Calculated properties

At the r²SCAN+rVV10 level, HgAg2GeTe3S in Cm shows a rms displacement along one axis at 298 K (Ag) of 0.206 Å, a rms displacement along one axis at 298 K (Hg) of 0.202 Å, a rms displacement along one axis at 298 K (Ge) of 0.127 Å, a rms displacement along one axis at 298 K (Te) of 0.150 Å and a rms displacement along one axis at 298 K (S) of 0.142 Å.